Calculated properties

| crystal | symmetry | case | method | remark | result |
|---|---|---|---|---|---|
| amorphous InGaZnO4 (cooled at 3 K/ps) | - | O atom (bonded to 3 In and 1 Zn; 3.96 Å from the defect) at interstitial H (charge -1; as a hydroxyl; nearest metals Ga at 2.4 Å, In at 2.5 Å, In at 2.8 Å, In at 3.2 Å and Zn at 3.3 Å) | r2SCAN | such values missed their lab check; a learned potential made the glass; it may ionize in a larger cell; metals trap two of the electrons, and in HSE06 such forms are almost never as stable as charge +1; includes a lasting rearrangement of the glass | C_Q(¹⁷O) 4.82 MHz; quadrupole asymmetry parameter η 0.52 |
| bare Mo(110) | - | reaction Hf(OiPr)4 → Hf(OiPr)3* + OiPr* (Hf(OiPr)4 = tetraisopropoxohafnium), 1.54 nm² cell | rev-vdW-DF2//r2SCAN+rVV10 | not checked against measurements | ΔE_rxn (separated reactants → adsorbed products, surface annealed) -3.45 eV |
| quartz (silica) | P3221, trigonal | Au(Si) defect, charge +1, spin 1, about C1 symmetry, nucleus: O with 2 Si at 1.60 to 1.62 Å, 4.21 Å from the atom with the most spin | HSE06 | - | isotropic ¹⁷O hyperfine constant A_iso -0.36 MHz; ¹⁷O dipolar hyperfine coupling T (A∥ = a_iso + 2T) -3.90 MHz; quadrupolar coupling constant χ of oxygen-17 -4.76 MHz; η 0.54; Voronoi spin population of the atom 0.042 electrons; spin-up minus spin-down p occupation in the atom's PAW sphere 0.038 electrons |
| bare Ru(0001) | - | Hf atom (bonded to 3 N and 5 C) of intact adsorbed HfCp(NMe2)3, coverage 0.99 per nm² | RPBE ΔSCF on r2SCAN+rVV10 geometries | not checked against measurements; less sure for a transition metal in a compound | core-level Hf 4f7/2 binding-energy shift (relative to Hf bonded to 3 N and 5 C in gaseous HfCp(NMe2)3, after adding the adsorbate-free surface's work function) 0.34 eV |
| the reaction cyclo[C(CH2CH3)CH2CH2CHCH]* → EtCpH* + H* on Al/Ni-terminated NiAl(110) | - | EtCpH: 1-ethylcyclopentadiene | harmonic transition-state theory on r2SCAN+rVV10//rev-vdW-DF2 | the same calculation in rev-vdW-DF2 missed its lab check on barriers | base-10 logarithm of the forward reaction rate constant in s⁻¹ at 200 °C 8.5; base-10 logarithm of the forward reaction rate constant in s⁻¹ at 300 °C 9.5; base-10 logarithm of the forward reaction rate constant in s⁻¹ at 400 °C 10.1; log10 of the reverse reaction rate per site in s⁻¹ at unit coverages and 300 °C 6.5 |
| reaction Ti(CH3CH(CH3)O)(NH2)* → Ti(CH3CH(CH3)OH)(NH)* on N/Ti-terminated TiN(100) | - | - | harmonic transition-state theory on optB88-vdW//rev-vdW-DF2 | the same calculation in rev-vdW-DF2 missed its lab check on barriers | base-10 logarithm of the forward reaction rate constant in s⁻¹ at 200 °C -12.2; base-10 logarithm of the forward reaction rate constant in s⁻¹ at 300 °C -7.7; base-10 logarithm of the forward reaction rate constant in s⁻¹ at 400 °C -4.6; log10 k_r (s⁻¹) for the reverse reaction at 300 °C 8.4 |
| HfO2 (hafnium oxide) | Pca21, orthorhombic | Si(Hf) defect, ground-state structure at each charge state q | r2SCAN | the supercell may bias an open shell's anisotropy; not checked against measurements | biaxial strain coefficient of the formation energy ((001) plane, tensile strain positive) in charge state -1, Fermi energy at the valence-band maximum -64 meV/%; slope of defect formation energy vs. tensile strain, uniaxial stress along [100], charge -1, Fermi level at the valence band edge -1 meV/% |
| SiO2 on Si0.5Ge0.5(001) biaxially strained to the Si lattice constant | - | O atom (bonded to 1 H at 1.05 Å and 2 Si at 1.72 to 1.73 Å; bonded to the added H; 4.2 Å into the amorphous SiO2 from the interface) at interstitial H (charge +1; 4.8 Å into the amorphous SiO2 from the interface) in a stack | r2SCAN ΔSCF on HSE06 geometries | atoms' shifts narrowly missed their lab check; one small model of the interface; the alloy is an ordered stand-in | change in the same atom's O 1s binding energy on introducing the defect 3.10 eV |